## PbEu3I8 [P3m1]
r²SCAN+rVV10 results
magnitude of the Eu spin magnetic moment with spin-orbit coupling: 6.89 μ_B
total spin magnetic moment with spin-orbit coupling: 20.89 μB per formula unit

## ZnCo2Ta [Fm-3m, #225]
DFT-r2SCAN results
magnitude of the Co spin magnetic moment with spin-orbit coupling: 1.27 μ_B

## VNpTlCl6 [P-31c, #163]
r²SCAN+U+rVV10 results
magnitude of the Np spin magnetic moment with spin-orbit coupling: 3.55 μ_B
magnitude of the V spin magnetic moment with spin-orbit coupling: 2.49 μ_B

## PaCe2K3S6 [C2/m, #12]
r²SCAN+rVV10 results
magnitude of the Ce spin magnetic moment with spin-orbit coupling: 1.10 μ_B
magnitude of the Pa spin magnetic moment with spin-orbit coupling: 0.99 μ_B
total spin magnetic moment with spin-orbit coupling: 3.87 μB per formula unit